Calculated properties

Compound & Space group & System & Functional & Remark & Result & measured \\
\hline
Li2CrO4 (lithium chromate) & Cmcm & vanadium substitutional on Cr, 25% V & r²SCAN & - & net spin moment of the cell 1 μB; largest spin moment on one atom 0.258 μB & - \\
Pb4HfZrSn2O12 & Amm2 & - & TPSS & - & mean electron mass 0.34 electron masses & - \\
Zr3Si3N8 & R3 & neutral N interstitial, 28-atom cell, from the pure elements & PBEsol & doubtful & defect formation energy 2.6 eV & - \\
NiCoHfSi2 & C2/m & - & PBEsol & - & lattice constant a 10.30 Å; lattice constant b 3.690 Å; lattice constant c 7.381 Å & - \\
Sn4SSeTe2 & P2/m & under -1.5% of biaxial strain in the (001) plane (on the ordered crystal's own axes) & PBE & - & lattice constant a 7.412 Å; lattice constant b 4.297 Å; lattice constant c 7.682 Å & - \\
NiCoLa2(11-20) slab & R3m & 8.1 Å film & PBE & doubtful: the cell's symmetry or starting geometry may have kept it from a lower structure & density of states within about 0.2 eV of the Fermi level 0.763 states/eV per atom & - \\
Ta2AgLiO6 & R32 & - & LDA & doubtful & hole mass (harmonic mean over directions) 1.784 m_e & - \\
B20 manganese monosilicide(001) slab & - & 4.5 Å film & PBEsol & - & net moment 1.1 μB per atom & - \\
L12 FeNi3(111) slab & Pm-3m & 8.2 Å film & vdW-DF-cx & - & work function 5.0 eV & - \\
WMoO6 & P4mm & - & PBEsol & - & highest zone-centre vibration of the computed cell 1009 cm⁻¹ & - \\
L12 PtCu3 & - & - & RPBE & doubtful & density of states within about 0.4 eV of the Fermi level 0.424 states/eV per atom & - \\
Cr2Nb2CN & P4mm & Al_Cr (next to 1 C), 1 in 8 & PBEsol & - & density of states within about 0.4 eV of the Fermi level 0.549 states/eV per atom; net spin moment of the cell 0.099 μB; largest spin moment on one atom 0.048 μB & - \\
rutile zinc fluoride(110) slab & - & 6.8 Å film & PBE & - & calculated smallest direct gap 3.373 eV & bulk ZnF2 (P42/mnm): band gap 7.0 eV \\
HfC & I4/mmm & neutral Hf vacancy, under +0.5% of biaxial strain in the (001) plane, 32-atom cell, Hf-rich & PBEsol & - & defect formation energy 9.5 eV & - \\
HgCdSe2(11-20) slab & P3m1 & 4.4 Å film & LDA & - & calculated smallest direct gap 1.630 eV & - \\
Lu2S3 (lutetium sulfide) & R-3c & - & PBEsol & - & static permittivity 16 & - \\